Formula & Symmetry & Case & Method & Remark & Result \\
\hline
clean (0001) facet of Ru & - & (cyclopentadienyl)tris(dimethylamido)hafnium adsorbed on a full inhibitor layer of benzenethiol (bound by PhSH → C6H5* + S* + ½ H2; 1.9 per nm²), less one molecule per cell,, 1.57 nm² periodic slab model & rev-vdW-DF2//r2SCAN+rVV10 & not checked against measurements & non-dissociative adsorption energy (negative if bound) -1.83 eV \\
dication [Ni(NH3)(H2O)5]²⁺ in water & - & octahedral, S = 1 & ωB97M-V/SMD//B3LYP-D4 with no outer waters & - & nickel–ammonia Wiberg bond order 0.25; smallest Ni–O(water) Wiberg bond index (WBI) 0.15; Ni–H₂O Wiberg bond order (highest value) 0.16 \\
one aluminum atom on an unsupported 1T-phase PtS2 monolayer with one sulfur vacancy on the upper side & - & - & r2SCAN+rVV10 & this method missed its lab check; may not be converged & penetration transition-state energy vs. free atom -1.96 eV; E_f of the penetration transition state (μ_Al = bulk Al) 1.77 eV; energy relative to an adatom on the pristine sheet at the transition state for passing through -0.12 eV \\
native oxide of Co metal (wurtzite CoO(0001) model, 5.7 bridging OH groups per nm²) & - & reaction O-H* + Ru(tmm)(CO)3 → O-Ru(CO)3(tmm·H)* (Ru(tmm)(CO)3 = tricarbonyl(trimethylenemethane)ruthenium), 1.40 nm² periodic slab model & r2SCAN+rVV10 & - & length of the new H-C bond in the product 1.09 Å; length of the new Ru-O bond in the product 2.10 Å \\
CO2 on Rh(211) & - & - & RPBE//rev-vdW-DF2 & the same calculation in rev-vdW-DF2 missed its lab check & adsorbate binding energy (negative = attractive) 0.37 eV; formation energy referenced to gas-phase H2O, CH4 and H2 2.39 eV \\
alpha-quartz SiO2 & - & O–Ge complex (O_i–Ge_Si), charge -1, spin 1/2, about C1 symmetry, nucleus: Si with 5 O at 1.64 to 1.79 Å, 1.7 Å from the atom with the most spin & HSE06 hybrid DFT & the isotropic part lacks core polarization & ²⁹Si principal hyperfine coupling constant (smallest in magnitude) 46.6 MHz; intermediate-magnitude principal value of the ²⁹Si hyperfine tensor 50.0 MHz; largest-magnitude principal value of the ²⁹Si hyperfine tensor 52.3 MHz \\
gallium nitride GaN & - & vacancy–F complex (VGa–FN), overall spin moment 1 μB when the defect charge is 0, 0 μB when it is -1 & r2SCAN + one-dimensional multiphonon theory with HSE06 coupling & from an extrapolated curve; other routes probably dominate; such values missed their lab check badly, and real capture can be far faster & σp(T = 300 K) for direct multiphonon capture of a hole at a defect of charge -1 5.5e-17 cm² \\
NH2/H-terminated AlN(10-10), with one NH2 per surface Al and one H per surface N & - & reaction N-AlMe(OiPr)* + NH3 → N-Al(NH2)(OiPr)* + CH4 (co-reactant's ligand exchange; following N-H* + AlMe2(OiPr) → N-AlMe(OiPr)* + CH4; the grafted Al is bonded to one N and one NH2 of the surface), 0.93 nm² simulation cell & HSE06-D3(BJ)//r2SCAN+rVV10 & not checked against measurements & precursor-state adsorption energy before reaction (negative = bound) -0.42 eV; ΔE_rxn from the separated reactants to the separated products -0.26 eV; reaction energy from separated reactants to separated products, best site found -1.05 eV; pre-desorption reaction energy, from separated reactants to adsorbed products -0.52 eV; desorption energy E_des (gaseous product) 0.25 eV \\
gaseous InHMe2 & - & name: hydridodimethylindium & CCSD(T)//ωB97X-D3(BJ) & not checked against measurements & vertical ionization energy 9.37 eV; IE_ad 8.40 eV; adiabatic electron affinity (EA_a) 0.33 eV; anion vertical detachment energy 0.99 eV \\
GaAs & F-43m & coherent twin boundary on (111), a rotation twin, repeated every 36 Å & TASK on r2SCAN geometries & not checked against measurements; a shift away from the gap comes only from the repetition & theoretical decrease in band gap 0.002 eV; valence band maximum relative to that of the perfect crystal 0.010 eV; conduction band minimum relative to that of the pristine bulk 0.008 eV \\
Si0.5Ge0.5(100)-(2×1) with its dimer atoms each bearing one F & - & etch step (*Ge)2(*SiF)GeF + HF(g) → (*Ge)(*SiF)GeF2 + *GeH (HF breaking the Ge-Ge back bond), in-plane supercell area: 1.22 nm2 & ωB97M-V//r2SCAN+rVV10 & not checked against measurements; one random arrangement of the alloy & adsorption energy of the unreacted molecule (negative = exothermic) -0.56 eV; E(product) − E(separated reactants) 0.10 eV \\
yttrium and tantalum co-doped tetragonal-phase Hf0.5Zr0.5O2 (P42/nmc), at 12.5% and 12.5% of cation sites, respectively & - & relaxed lattice parameters and positions (zero stress), one Hf12Zr12Y4Ta4O64 SQS, no configurational averaging & r2SCAN+rVV10 & - & ECN of Ta 4.9; average length of bonds to Ta 1.953 Å; ECN of O 3.2; average length of bonds to O 2.133 Å \\
a parallel bilayer of InSe in AbbA BccB stacking & - & at +2% biaxial strain, sites lettered from the bottom, anions in capitals & optB86b-vdW & not checked against measurements; sensitive to the choice of valence shells & perpendicular distance between facing atomic planes of neighbouring layers 2.970 Å \\
otherwise bare AlAs(110) & - & reaction CH3* → CH3(g) (desorption of a radical) at a surface Al atom, with a bare neighbouring As atom, 1.36 nm² surface cell & rev-vdW-DF2//r2SCAN+rVV10 & not checked against measurements & ΔE_des 1.59 eV \\
polar orthorhombic HfO2 & Pca2_1 & Si incorporated on the Hf sublattice (SiHf), charge +1, spin 1/2, about C1 symmetry, nucleus: O with 1 Si at 1.78 Å and 2 Hf at 2.48 to 2.72 Å, with the most spin & PBEsol on HSE06 geometries & the electron may be partly the host's own & isotropic hyperfine parameter a for ¹⁷O -29.4 MHz; electron–nuclear dipolar coupling constant T for ¹⁷O (A∥ = A_iso + 2T) -90.6 MHz; ¹⁷O CQ -8.01 MHz; Voronoi atomic spin population ρ 0.590 electrons \\
wurtzite-structure Al0.75Sc0.25N with 8.33% of its cation sites occupied by Gd & - & relaxed lattice parameters and positions (zero stress), one Al32Sc12Gd4N48 SQS, no configurational averaging & r2SCAN meta-GGA & - & longitudinal bulk acoustic wave velocity along the c axis, open circuit 8.29 km s⁻¹ \\
(2×1)-reconstructed Ge(100) surface with each dimer atom capped by a single H & - & band of the rock of CH3 bonded to N (the highest in wavenumber of 3 such; one mode per cell) at the reacting site after the step Ge-H* + SiMe3(NMe2) → Ge-NMe2* + SiHMe3, slab model with a cell area of 1.3 nm² & r2SCAN+rVV10 & not checked against measurements; this method's intensities are noisy on Si and Ge, and weak ones by twofold or more; the product may have lower forms & surface-normal component of the infrared intensity per cell 0.9 km/mol \\
fcc Ir & Fm-3m & Ge on Ir's site next to a vacancy of Ir, in the lowest form on its migration path & r2SCAN meta-GGA & the same calculation in PBEsol missed its lab check & P_min, lowest principal value of the elastic dipole tensor Pij (P > 0 for expansion) -11.9 eV; P2, elastic dipole tensor eigenvalue with P1 ≤ P2 ≤ P3 (positive for expansion) -11.0 eV; highest principal component of the elastic dipole tensor, P_max (positive for expansion of the host) -10.5 eV \\
polar orthorhombic (Pca21) Hf0.5Zr0.5O2 with Sc on 6.25% of the cation sites, compensating vacancies on 1.56% of the O sites and uncompensated vacancies on 1.56% of the O sites & - & stress-free, one quasi-random Hf15Zr15Sc2O62 cell & r2SCAN+rVV10 & - & average AIM (Bader) charge of Sc 2.12 e; average AIM (Bader) charge of Hf 2.72 e; average AIM (Bader) charge of Zr 2.61 e; average AIM (Bader) charge of O -1.36 e \\
antipolar orthorhombic (Pbca) Hf0.5Zr0.5O2 with Mn on 3.12% of the cation sites and compensating vacancies on 1.56% of the O sites & - & stress-free, one quasi-random Zr16Hf15MnO63 cell & HSE06 on r2SCAN+rVV10 geometries & not checked against measurements & theoretical bandgap energy (counting any defect levels) 3.91 eV \\
β-Si3N4 & - & As incorporated on the Si sublattice (AsSi), 1×10²⁰ cm⁻³ of defects in the +1 charge state, neglecting phonon-carrier scattering & r2SCAN + T-matrix and Boltzmann transport & this method missed its lab check on dopants that give free carriers; the defect's scattering is probably a little low; this method makes the pure crystal's conductivity far too high & mean inverse phonon lifetime at 2 THz from defect-induced force-constant changes alone 0.023 ns⁻¹; mean inverse phonon lifetime at 3 THz from defect-induced force-constant changes alone 0.40 ns⁻¹; mean inverse phonon lifetime at 4 THz from defect-induced force-constant changes alone 0.42 ns⁻¹; mean inverse phonon lifetime at 6 THz from defect-induced force-constant changes alone 1.6 ns⁻¹; mean inverse phonon lifetime at 8 THz from defect-induced force-constant changes alone 11 ns⁻¹; mean inverse phonon lifetime at 12 THz from defect-induced force-constant changes alone 40 ns⁻¹ \\
InGaZnO4 with an amorphous structure & - & O atom (of a hydroxyl; neighbours Zn at 1.94 Å (which has 4 O), In at 2.15 Å (5 O), In at 2.30 Å (5 O); H at 1.016 Å; 1.02 Å from the defect) at interstitial H (charge +1; as a hydroxyl; nearest metals In at 2.5 Å, Ga at 2.5 Å, Zn at 2.5 Å, In at 2.5 Å and In at 3.0 Å) & r2SCAN with a full core hole & such values missed their lab check; a learned potential made the glass & oxygen K-edge absorption threshold shift ΔE relative to the same atom in the absence of the defect 1.89 eV; O K-edge XAS centroid shift vs. the same atom in the defect-free structure 0.85 eV \\
aqueous cleavage of the Si-N bond of Si(OH)2-NH in the ring Si(OH)2NH(SiH2NH)2 (a cluster model of silicon nitride) by HF with H3O⁺ & - & 3 additional explicit water molecules, 1 M preassociated etchant, associative pathway & ωB97M-V/C-PCM//B3LYP-D4 & this method missed its lab check; the change with temperature is unreliable; ωB97M-V's Si-N barriers are far below those from measured etch rates & base-10 logarithm of the per-bond Eyring rate in s⁻¹ at 80 °C and a pre-associated etchant concentration of 1 mol L⁻¹ 9.3 \\
zinc oxide ZnO & - & Mn incorporated on the Zn sublattice (MnZn), overall spin moment 4 μB when the defect charge is +1, 5 μB when it is 0 & HSE06 hybrid DFT & - & configuration-coordinate difference ΔQ between the q = +1 and q = 0 equilibrium geometries 2.16 amu^½ Å; max. atomic displacement, +1/0 0.22 Å \\